TcSb2O5 (C2/m)
functional: DFT (r2SCAN)
magnetic moment per atom: 0.00 Bohr magnetons per atom

Ag5Mg2F7 (Cmmm)
functional: DFT (r2SCAN)
magnetic moment per atom: 0.00 Bohr magnetons per atom

Bi2Mn2Ca (P-3m1)
functional: DFT (r2SCAN)
magnetic moment per atom: 0.00 Bohr magnetons per atom

AsSeI (P2_1/m)
functional: DFT-PBE
magnetic moment per atom: 0.00 Bohr magnetons per atom

VCrLiF6 (P312)
functional: DFT (r2SCAN)
magnetic moment per atom: 0.67 Bohr magnetons per atom

MgNaRb3TeO6 (C2)
functional: DFT (r2SCAN)
magnetic moment per atom: 0.00 Bohr magnetons per atom

Mn5KO10 (C2/m)
functional: r2SCAN+U
remark: the magnetic order is undecided
magnetic moment per atom: 0.50 Bohr magnetons per atom

FeLiSe2 (Pna2_1)
functional: hybrid DFT (HSE06)
magnetic moment per atom: 0.00 Bohr magnetons per atom

FeTi3B5 (Cmcm)
functional: DFT (r2SCAN)
remark: the magnetic order is undecided
magnetic moment per atom: 0.00 Bohr magnetons per atom

tetragonal TlInTe2 (I4/mcm)
functional: HSEsol
magnetic moment per atom: 0.00 Bohr magnetons per atom

CrCoRbF6 (F-43m)
functional: DFT (r2SCAN)
magnetic moment per atom: 0.67 Bohr magnetons per atom

InSr2RbBr6 (P2_1/m)
functional: r2SCAN+rVV10
magnetic moment per atom: 0.00 Bohr magnetons per atom

Lu3Os7B2 (R-3m)
functional: DFT-PBE
magnetic moment per atom: 0.00 Bohr magnetons per atom

BeCo2 (I4/mcm)
functional: DFT (r2SCAN)
magnetic moment per atom: 1.07 Bohr magnetons per atom

NbTiSi (P4/nmm)
functional: DFT (r2SCAN)
magnetic moment per atom: 0.00 Bohr magnetons per atom

CdBiO2Br (I4mm)
functional: optB86b-vdW
magnetic moment per atom: 0.00 Bohr magnetons per atom